Calculated properties

one Hf atom on free-standing monolayer 1H-MoS2 with O in place of both S atoms of one column, where it lands by r2SCAN+rVV10 (remark: the atom pulls one of the sheet's from its place) -> Bader charge of Hf 1.78 e, Hirshfeld moment of Hf 0.00 μB, net spin moment 0.0 μB, shortest Hf-O distance 1.80 Å, shortest Hf-S distance 2.61 Å, shortest Hf-Mo distance 2.76 Å
ordered Hf0.5Zr0.5O2 (No. 7), vacancy–Ta defect pair (V_Zr–Ta_Hf), polar orthorhombic phase, Hf and Zr in alternate (001) planes, charge -3 by r2SCAN -> Bader charge of Hf (one atom 3.8 Å from the defect's centre) 2.64 e, Bader charge of O (one atom 4.0 Å from the defect's centre, the lower in value of 2 sorts there) -1.33 e, Bader charge of O (one atom 4.0 Å from the defect's centre, the higher in value of 2 sorts there) -1.26 e, Bader charge of O (one atom 4.2 Å from the defect's centre) -1.29 e, Bader charge of Hf (one atom 4.7 Å from the defect's centre) 2.65 e
OH-terminated amorphous HfO2 (6.7 OH nm⁻²), surface Hf atom (bonded to 6 O, and to Br of the adsorbate; 3.1 Å below the adsorbate-free surface's top heavy atom) beside intact adsorbed SiBr4, coverage 0.84 per nm² by r2SCAN on r2SCAN+rVV10 geometries (remark: one small patch, and a learned potential made the glass; at best metastable, as a reacted form is lower) -> Bader charge of Hf (ground state) 2.64 e, Bader charge of Hf (with the core hole, counting its charge) 2.76 e
TaN (P-6m2), Hf migration by the vacancy mechanism, on Ta's site, paired with a vacancy of Ta by r2SCAN -> Bader charge of Hf (in the lowest state) 1.95 e, magnetic moment of Hf (in the lowest state) 0.03 μB, relaxation volume (in the lowest state) -2.0 Å³, shortest Hf-N distance (in the lowest state) 2.21 Å, shortest Hf-Ta distance (in the lowest state) 2.85 Å
niobium monocarbide (No. 225), Hf diffusion by exchange with a vacancy, on Nb's site, paired with a vacancy of Nb by r2SCAN -> Bader charge of Hf (at the transition state) 1.99 e, magnetic moment of Hf (at the transition state) 0 μB, relaxation volume (at the transition state) 5.6 Å³, shortest Hf-C distance (at the transition state) 2.01 Å
amorphous HfO2 between TiN(001) electrodes, Hf atom (bonded to 5 O at 2.02 to 2.21 Å, 1 H at 2.14 Å and 1 N at 2.42 Å; bonded to the added H; 2.5 Å into the amorphous HfO2 from the electrode's outer plane) at interstitial H (1.6 Å into the amorphous HfO2 from the electrode's outer plane) in a stack by r2SCAN (remark: one small model of the interface; the stack has a lower, rebuilt form; includes a wider rearrangement of the stack; atoms move off their sites) -> Bader charge of Hf (ground state) 2.67 e, gain of electrons on the atom with a core hole (in the bands within about 1 eV of the Fermi level) 0.48
zircon-type hafnium orthosilicate, Sc incorporated on the Hf sublattice (Sc_Hf), charge -1, atom: Hf with 8 O at 2.07 to 2.29 Å, 3.6 Å from the defect by r2SCAN -> Bader charge of Hf (ground state) 2.73 e, change in the Bader charge of Hf (from the perfect crystal) -0.01 e
2H-aluminum nitride, Si–Hf defect pair (Si_Al–Hf_Al), charge 0, atom: Hf with 4 N at 2.02 to 2.17 Å, part of the defect by r2SCAN -> Bader charge of Hf (ground state) 2.05 e
Mo(110), with half a layer of O in threefold hollows (2×1), Hf atom (in C12H27HfO3; bonded to 3 O, and to 2 O of the surface) of reacted Hf(OtBu)4 (split into C12H27HfO3 (on O) and C4H9O (on Mo)), coverage 0.55 per nm² by r2SCAN on r2SCAN+rVV10 geometries (remark: other products may be lower) -> Bader charge of Hf (ground state) 2.55 e, Bader charge of Hf (with the core hole, counting its charge) 2.59 e, adsorbate's gain of Bader electrons with the core hole (which overstates the charge transfer) 0.62
hexagonal lanthana (No. 164), O–Hf defect pair (O_i–Hf_La), charge +1, on the O site with 6 La at 2.73 Å, atom: Hf with 6 O at 2.06 to 2.24 Å, part of the defect by r2SCAN -> Bader charge of Hf (ground state) 2.56 e
sapphire (aluminum oxide), Hf–C defect pair (Hf_Al–C_O), charge +1, atom: Hf with 5 O at 1.97 to 2.20 Å and 1 C at 2.17 Å, part of the defect by r2SCAN -> Bader charge of Hf (ground state) 2.48 e
SiO2(101) (α-cristobalite, single SiOH: 4.9 nm⁻²), Hf atom (in C7H14HfN3; bonded to 3 N and 5 C, and to O of the surface) of the adsorbed product of the step O-Hf(C5H5)(NMe2)2* + N2H4 → O-Hf(C5H5)(NMe2)(NHNH2)* + HNMe2 (earlier: HfCp(NMe2)3 binds at O-H and loses NMe2 as HNMe2), coverage 0.61 per nm² by r2SCAN on r2SCAN+rVV10 geometries (remark: the product may have lower forms) -> Bader charge of Hf (ground state) 2.37 e, Bader charge of Hf (with the core hole, counting its charge) 2.37 e, adsorbate's gain of Bader electrons with the core hole (which overstates the charge transfer) 0.21